{"compound": "a-ZrO2 with a crystalline MoZr metal gate", "method": "r²SCAN", "remark": "a learned potential made the glass", "Φm of the separated electrode [eV]": 3.842, "unrelaxed Wad [J m-2]": 3.772}
{"compound": "a-ZrO2 with a crystalline Ni metal gate, with 4.5 interfacial O atoms per nm²", "method": "r²SCAN", "remark": "a learned potential made the glass", "Φm of the separated electrode [eV]": 6.060, "unrelaxed Wad [J m-2]": 2.448}
{"compound": "Ti3Sb on amorphous ZrO2", "method": "r²SCAN", "remark": "a learned potential made the glass", "Φm of the separated electrode [eV]": 3.469, "unrelaxed Wad [J m-2]": 2.588}
{"compound": "a-ZrO2 with a crystalline Be metal gate", "method": "r²SCAN", "remark": "a learned potential made the glass", "Φm of the separated electrode [eV]": 4.784, "unrelaxed Wad [J m-2]": 2.165}
{"compound": "a-Al2O3 with an Y3Pd metal gate", "method": "r²SCAN", "remark": "a learned potential made the glass", "Φm of the separated electrode [eV]": 2.954}
{"compound": "a-ZrO2 with a crystalline Ti3Ir metal gate, with 7 interfacial O atoms per nm²", "method": "r²SCAN", "remark": "a learned potential made the glass", "Φm of the separated electrode [eV]": 4.323, "unrelaxed Wad [J m-2]": 4.104}
{"compound": "crystalline Ta3Ir on amorphous Al2O3 with 2 O/nm² between them", "method": "r²SCAN", "remark": "a learned potential made the glass", "Φm of the separated electrode [eV]": 4.643, "unrelaxed Wad [J m-2]": 2.538}
{"compound": "a-Al2O3 with a crystalline Pd metal gate, with 7 interfacial O atoms per nm²", "method": "r²SCAN", "remark": "a learned potential made the glass", "Φm of the separated electrode [eV]": 5.989, "unrelaxed Wad [J m-2]": 1.751}
{"compound": "a-HfO2 with a crystalline MoRu metal gate, with 7 interfacial O atoms per nm²", "method": "r²SCAN", "remark": "a learned potential made the glass", "Φm of the separated electrode [eV]": 5.745, "unrelaxed Wad [J m-2]": 2.677}
{"compound": "a-HfO2 with a crystalline HfYN2 metal gate, with 2 interfacial O atoms per nm²", "method": "r²SCAN", "remark": "a learned potential made the glass", "Φm of the separated electrode [eV]": 4.046, "unrelaxed Wad [J m-2]": 3.803}
{"compound": "a-HfO2 with a crystalline NbYC2 metal gate, with 2 interfacial O atoms per nm²", "method": "r²SCAN", "remark": "a learned potential made the glass", "Φm of the separated electrode [eV]": 4.038, "unrelaxed Wad [J m-2]": 3.220}
{"compound": "a-HfO2 with a crystalline Nb3W metal gate, with 2 interfacial O atoms per nm²", "method": "r²SCAN", "remark": "a learned potential made the glass", "Φm of the separated electrode [eV]": 4.678, "unrelaxed Wad [J m-2]": 3.231}
{"compound": "In3W on amorphous ZrO2", "method": "r²SCAN", "remark": "a learned potential made the glass", "Φm of the separated electrode [eV]": 4.035, "unrelaxed Wad [J m-2]": 0.564}
{"compound": "a-HfO2 with a largely disordered Ti3Cd metal gate, with 7 interfacial O atoms per nm²", "method": "r²SCAN", "remark": "a learned potential made the glass", "Φm of the separated electrode [eV]": 3.709}
{"compound": "a-HfO2 with a crystalline MoAlN2 metal gate, with 2 interfacial O atoms per nm²", "method": "r²SCAN", "remark": "a learned potential made the glass", "Φm of the separated electrode [eV]": 4.853, "unrelaxed Wad [J m-2]": 4.417}
{"compound": "a-ZrO2 with a Ta3Al metal gate", "method": "r²SCAN", "remark": "a learned potential made the glass", "Φm of the separated electrode [eV]": 4.105, "unrelaxed Wad [J m-2]": 2.759}
{"compound": "a-HfSiO4 with a CdHf metal gate", "method": "r²SCAN", "remark": "a learned potential made the glass", "Φm of the separated electrode [eV]": 3.612, "unrelaxed Wad [J m-2]": 0.917}
{"compound": "a-HfSiO4 with a crystalline NbN metal gate, with 2 interfacial O atoms per nm²", "method": "r²SCAN", "remark": "a learned potential made the glass", "Φm of the separated electrode [eV]": 4.785, "unrelaxed Wad [J m-2]": 2.466}
{"compound": "a-HfSiO4 with a HfTa metal gate", "method": "r²SCAN", "remark": "a learned potential made the glass", "Φm of the separated electrode [eV]": 3.499, "unrelaxed Wad [J m-2]": 2.390}
{"compound": "a-HfO2 with a Pb3Al metal gate", "method": "r²SCAN", "remark": "a learned potential made the glass", "Φm of the separated electrode [eV]": 3.994, "unrelaxed Wad [J m-2]": 0.838}
{"compound": "Ga3Al on amorphous HfO2", "method": "r²SCAN", "remark": "a learned potential made the glass", "Φm of the separated electrode [eV]": 4.171, "unrelaxed Wad [J m-2]": 1.572}
{"compound": "a-HfO2 with a Ru3Bi metal gate", "method": "r²SCAN", "remark": "a learned potential made the glass", "Φm of the separated electrode [eV]": 4.067, "unrelaxed Wad [J m-2]": 0.204}
{"compound": "a-ZrO2 with a Cd3Rh metal gate", "method": "r²SCAN", "remark": "a learned potential made the glass", "Φm of the separated electrode [eV]": 3.797, "unrelaxed Wad [J m-2]": 0.805}
{"compound": "largely disordered Al3Y on amorphous HfO2 with 7 O/nm² between them", "method": "r²SCAN", "remark": "a learned potential made the glass", "Φm of the separated electrode [eV]": 3.916}